Simulation summary

amorphous Fe79B14W7
functional: r²SCAN
remark: a learned potential made the glass; this method failed its lab check
phonon thermal conductivity at room temperature: 0.81 W/m-K

amorphous cobalt-zirconium-boron (62 at.% Co, 16 at.% Zr and 22 at.% B)
functional: r²SCAN
remark: a learned potential made the glass; this method failed its lab check
phonon thermal conductivity at room temperature: 0.75 W/m-K

amorphous cobalt-tantalum-gallium-boron (66 at.% Co, 17 at.% Ta, 6 at.% Ga and 11 at.% B)
functional: r²SCAN
remark: a learned potential made the glass; this method failed its lab check
phonon thermal conductivity at room temperature: 0.66 W/m-K

amorphous Fe50Cr35B15
functional: r²SCAN
remark: a learned potential made the glass; this method failed its lab check
phonon thermal conductivity at room temperature: 0.89 W/m-K

amorphous iron-silicon-boron (76 at.% Fe, 8 at.% Si and 16 at.% B)
functional: r²SCAN
remark: a learned potential made the glass; this method failed its lab check
phonon thermal conductivity at room temperature: 0.93 W/m-K

amorphous iron-chromium-cobalt-boron (71 at.% Fe, 10 at.% Cr, 5 at.% Co and 14 at.% B)
functional: r²SCAN
remark: a learned potential made the glass; this method failed its lab check
phonon thermal conductivity at room temperature: 0.94 W/m-K

amorphous cobalt-tantalum-copper (73 at.% Co, 17 at.% Ta and 10 at.% Cu)
functional: r²SCAN
remark: a learned potential made the glass; some cells are partly ordered; this method failed its lab check
phonon thermal conductivity at room temperature: 0.70 W/m-K

amorphous iron-silicon-boron (67 at.% Fe, 9 at.% Si and 24 at.% B)
functional: r²SCAN
remark: a learned potential made the glass; this method failed its lab check
phonon thermal conductivity at room temperature: 0.86 W/m-K

amorphous iron-tantalum-cobalt (67 at.% Fe, 20 at.% Ta and 13 at.% Co)
functional: r²SCAN
remark: a learned potential made the glass; some cells are partly ordered; this method failed its lab check
phonon thermal conductivity at room temperature: 0.64 W/m-K

amorphous Co60B28C6W6
functional: r²SCAN
remark: a learned potential made the glass; this method failed its lab check
phonon thermal conductivity at room temperature: 0.79 W/m-K

amorphous iron-titanium-silicon-boron (60 at.% Fe, 19 at.% Ti, 7 at.% Si and 14 at.% B)
functional: r²SCAN
remark: a learned potential made the glass; this method failed its lab check
phonon thermal conductivity at room temperature: 0.86 W/m-K

amorphous Fe63.8P15V11.2C10
functional: r²SCAN
remark: a learned potential made the glass; this method failed its lab check
phonon thermal conductivity at room temperature: 0.81 W/m-K